Simulation summary

optB86b-vdW on r2SCAN geometries predicts that Ru(W) in W2C (P-31m) (element-rich limits at μi = μi(pure element) or where a vacancy formation energy reaches zero, other compounds neglected) (remark: not checked against measurements) has a dissolution energy of Ru from bulk Ru (W-rich) of 0.63 eV and a dissolution energy of Ru from bulk Ru (C-rich) of 0.55 eV.
DFT (r2SCAN) predicts that O(i) in CuAl2 (I4/mcm) (lowest-energy site, O coordinated by 4 Al, O from H2O with H2 released) (remark: not checked against measurements) has a solution energy without ZPE correction of -1.54 eV and a dissolution energy including zero-point vibrational energy of -1.77 eV.
r2SCAN+rVV10 on r2SCAN geometries predicts that an extra Na atom in hydrogenated amorphous silicon nitride (SiN:H) with 20% H (charge +1, Fermi level at mid-gap, mean over cells' lowest sites) (remark: not checked against measurements; the glass is a bond-switching model; the guest binds to a flaw of the glass in some cells) has an E_sol vs. bulk Na of -1.20 eV and a solution energy (atomic Na reference) of -2.33 eV.
PBEsol on r2SCAN geometries gives Rh on Ni's site in NiAl (Pm-3m) (rich limits set by the pure elements or spontaneous vacancies, ignoring other compounds) (remark: not checked against measurements) a dissolution energy of Rh from bulk Rh (Ni-rich) of -0.57 eV and a dissolution energy of Rh from bulk Rh (Al-rich) of -1.69 eV.
r2SCAN+rVV10 on r2SCAN geometries predicts that a-SiOₓ with x = 1.5 and one extra In atom (charge state q = +3, electron chemical potential at midgap, average over the cells' most stable sites) (remark: not checked against measurements; the glass is a bond-switching model; charge or spin leaves the guest in some cells) has an E_sol vs. bulk In of 5.93 eV and a solution energy (atomic In reference) of 3.29 eV.
DFT (r2SCAN) predicts that Li(Al) in RuAl (Pm-3m) (element-rich limits at μi = μi(pure element) or where a vacancy formation energy reaches zero, other compounds neglected) (remark: not checked against measurements) has a dissolution energy of Li from bulk Li (Ru-rich) of 1.29 eV and a dissolution energy of Li from bulk Li (Al-rich) of 2.72 eV.
DFT (r2SCAN) predicts that vacancy-trapped oxygen in Pt (Fm-3m) (oxygen uptake from H2O with H2 evolution, at a site bordered by 3 Pt, counting the cost of creating the vacancy) (remark: not checked against measurements; run without spin, though r2SCAN would give the crystal moments) has a solution energy without ZPE correction of 3.54 eV and a dissolution energy including zero-point vibrational energy of 3.33 eV.
r2SCAN+rVV10 predicts that one triplet O2 molecule in organosilicate glass (SiCOH) with 25% of the bridging O atoms replaced by CH2 (Si32C16O48H32 supercell) (most favorable site in one cell, center to nearest glass atom 2.69 Å before insertion, shortest contact after insertion 2.76 Å for O–H) (remark: not checked against measurements; the glass is a bond-switching model; the search can miss sites where the gas takes an electron or reacts) has a solution energy E_sol (gas-phase reference, negative = bound) of -0.25 eV and a ZPE correction to the solution energy of 0.02 eV.
r2SCAN+rVV10 predicts that one N2 molecule in methylated silica glass (SiCOH) with three Si atoms for every two methyl groups (simulation cell Si27C18O45H54) (most favorable site in one cell, center to nearest glass atom 2.82 Å before insertion, shortest contact after insertion 2.68 Å for N–H) (remark: not checked against measurements; the glass is a bond-switching model) has a solution energy E_sol (gas-phase reference, negative = bound) of -0.26 eV and a ZPE correction to the solution energy of 0.02 eV.
PBEsol on r2SCAN geometries gives La on Si's site in TiSi2 (Fddd) (remark: not checked against measurements; may not be converged with the cell's size) a La impurity formation energy, referenced to bulk La and bulk Si of 3.22 eV.
PBEsol on r2SCAN geometries gives an interstitial metal atom, Al, in a-SiN:H with hydrogen concentration of 20 at.% (charge state q = +3, electron chemical potential at midgap, average over the cells' most stable sites) (remark: not checked against measurements; the glass is a bond-switching model; the guest binds to a flaw of the glass in some cells) an E_sol vs. bulk Al of 2.42 eV and a solution energy (atomic Al reference) of -1.39 eV.
PBE0-D3(BJ) on r2SCAN+rVV10 geometries predicts that one Ne atom in normal-density SiO2 continuous random network generated by bond switching (most favorable site in one cell, center to nearest glass atom 3.09 Å before insertion, shortest contact after insertion 3.09 Å for Ne–O) (remark: not checked against measurements; the glass is a bond-switching model) has a solution energy E_sol (gas-phase reference, negative = bound) of -0.09 eV.
DFT (r2SCAN) gives one Cl atom captured by the Ti monovacancy in TiN (Fm-3m) (Cl coordination: 6 N + 4 Ti, vacancy E_f included, Cl ref.: HCl with H2 evolved, Ti ref.: pure element) (remark: not checked against measurements) a solution energy without ZPE correction of 9.81 eV and a dissolution energy including zero-point vibrational energy of 9.83 eV.
PBE0-D3(BJ) on r2SCAN+rVV10 geometries predicts that one H2 molecule in amorphous TiSi2O6 network (most favorable site in one cell, center to nearest glass atom 2.84 Å before insertion, shortest contact after insertion 2.82 Å for H–O) (remark: not checked against measurements; a learned potential made the glass; bonds of the glass change; counted from a lower form of the glass) has a solution energy E_sol (gas-phase reference, negative = bound) of -0.15 eV.
DFT (r2SCAN) predicts that W on Ta's site in TaN (P-6m2) (rich limits set by the pure elements or spontaneous vacancies, ignoring other compounds) (remark: not checked against measurements) has a dissolution energy of W from bulk W (Ta-rich) of 1.78 eV and a dissolution energy of W from bulk W (N-rich) of -0.87 eV.
RPBE on r2SCAN geometries predicts that Mn(N) in HfN (Fm-3m) (element-rich limits at μi = μi(pure element) or where a vacancy formation energy reaches zero, other compounds neglected) (remark: not checked against measurements) has a dissolution energy of Mn from bulk Mn (Hf-rich) of 4.01 eV and a dissolution energy of Mn from bulk Mn (N-rich) of 4.78 eV.
PBEsol on r2SCAN geometries gives a single interstitial Ru atom in a-Nb2O5 (charge state q = +4, electron chemical potential at midgap, average over the cells' most stable sites) (remark: not checked against measurements; a learned potential made the glass; the glass settled further in some cells) an E_sol vs. bulk Ru of 0.28 eV and a solution energy (atomic Ru reference) of -7.49 eV.
DFT (r2SCAN) gives Al(N) in Mo2N (I41/amd) (element-rich limits at μi = μi(pure element) or where a vacancy formation energy reaches zero, other compounds neglected) (remark: not checked against measurements; the host's order may not be its lowest; the perfect host can distort, which makes this less sure) a dissolution energy of Al from bulk Al (Mo-rich) of 5.26 eV and a dissolution energy of Al from bulk Al (N-rich) of 5.30 eV.
PBEsol on rescaled r2SCAN geometries gives one B atom captured by the Sc monovacancy in Al3Sc (Pm-3m) (4 Al and 1 Sc around B, counting Sc vacancy formation relative to pure Sc, B chemical potential set by its α-rhombohedral phase) (remark: not checked against measurements; a site further from the vacancy may bind it more) a solution energy without ZPE correction of 4.03 eV.
r2SCAN on r2SCAN+rVV10 geometries gives one H2 molecule in amorphous Si3N4 network (most favorable site in one cell, center to nearest glass atom 2.55 Å before insertion, shortest contact after insertion 2.20 Å for H–N) (remark: not checked against measurements; a learned potential made the glass; for the intact gas, which may also react with the glass) a solution energy E_sol (gas-phase reference, negative = bound) of 0.18 eV.
PBEsol on rescaled r2SCAN geometries gives C(i) in OsAl (Pm-3m) (C incorporated from CH4 with loss of H2, at its preferred site coordinated to 2 Al and 4 Os) (remark: not checked against measurements) a solution energy without ZPE correction of 2.87 eV and an energy of solution corrected for zero-point vibrations using r2SCAN frequencies of 2.34 eV.
RPBE on rescaled r2SCAN geometries gives one O atom captured by the Ti monovacancy in TiB2 (P6/mmm) (O coordinated by 2 B, vacancy formation energy included, O referenced to O2 gas and removed Ti to elemental Ti) (remark: not checked against measurements) a solution energy without ZPE correction of 5.69 eV and an energy of solution corrected for zero-point vibrations using r2SCAN frequencies of 5.75 eV.
RPBE on r2SCAN geometries predicts that Mg(Ti) in TiAl3 (I4/mmm) (remark: not checked against measurements) has a Mg impurity formation energy, referenced to bulk Mg and bulk Ti of 1.98 eV.
r2SCAN+rVV10 gives one Ne atom in phosphosilicate glass (P/Si molar ratio 0.125, simulated as Si32P4O74) (most favorable site in one cell, center to nearest glass atom 2.96 Å before insertion, shortest contact after insertion 2.97 Å for Ne–O) (remark: not checked against measurements; the glass is a bond-switching model) a solution energy E_sol (gas-phase reference, negative = bound) of -0.16 eV and a ZPE correction to the solution energy of 0.01 eV.